* orthorhombic VNi<sub>5</sub> [Cmmm, No. 65]: PBEsol+DMFT largest lasting moment of a d shell in the paramagnet 0.192 μB, largest instantaneous moment of a d shell 1.892 μB, mass enhancement of the quasiparticles 1.534
* tetragonal ZnNiP [I4/mmm, No. 139], constrained to the MgNiP lattice: PBEsol+DMFT largest lasting moment of a d shell in the paramagnet 0.066 μB, largest instantaneous moment of a d shell 0.960 μB, mass enhancement of the quasiparticles 1.220
* orthorhombic Nb<sub>5</sub>Pb [Cmmm, No. 65]: PBEsol+DMFT largest lasting moment of a d shell in the paramagnet 0.146 μB, largest instantaneous moment of a d shell 1.751 μB, mass enhancement of the quasiparticles 1.112
* Ta3NbN4 [P-6m2]: PBEsol+DMFT largest lasting moment of a d shell in the paramagnet 0.050 μB, largest instantaneous moment of a d shell 1.573 μB, mass enhancement of the quasiparticles 1.025
* L21 FeCo<sub>2</sub>Ga, uniaxial strain ∥ [111]: -0.75%: PBEsol+DMFT largest lasting moment of a d shell in the paramagnet 2.597 μB, largest instantaneous moment of a d shell 2.798 μB
* rutile VO<sub>2</sub> [P4<sub>2</sub>/mnm, No. 136]: PBEsol+DMFT largest lasting moment of a d shell in the paramagnet 0.607 μB, largest instantaneous moment of a d shell 1.571 μB, mass enhancement of the quasiparticles 1.930
* hexagonal Mo<sub>3</sub>Co<sub>2</sub>Ni [P-6m2, No. 187]: PBEsol+DMFT largest lasting moment of a d shell in the paramagnet 0.365 μB, largest instantaneous moment of a d shell 1.770 μB, mass enhancement of the quasiparticles 1.497
* Sr2CuO3 [Immm], -1% biaxial strain in the (010) plane: PBEsol+DMFT largest lasting moment of a d shell in the paramagnet 0.128 μB, largest instantaneous moment of a d shell 0.756 μB, mass enhancement of the quasiparticles 1.558
* monoclinic Nb<sub>2</sub>Se<sub>5</sub> [C2/m, No. 12]: PBEsol+DMFT largest lasting moment of a d shell in the paramagnet 0.013 μB, largest instantaneous moment of a d shell 1.675 μB, mass enhancement of the quasiparticles 1.030
* cubic MoAl [Fd-3m, No. 227]: PBEsol+DMFT largest lasting moment of a d shell in the paramagnet 0.065 μB, largest instantaneous moment of a d shell 1.726 μB, mass enhancement of the quasiparticles 1.088
* orthorhombic MoGe<sub>2</sub> [Fddd, No. 70]: PBEsol+DMFT largest lasting moment of a d shell in the paramagnet 0.090 μB, largest instantaneous moment of a d shell 1.736 μB, mass enhancement of the quasiparticles 1.067
* tetragonal Co<sub>2</sub>AgAl<sub>3</sub> [P4/mmm, No. 123]: PBEsol+DMFT largest lasting moment of a d shell in the paramagnet 0.207 μB, largest instantaneous moment of a d shell 1.317 μB, mass enhancement of the quasiparticles 1.370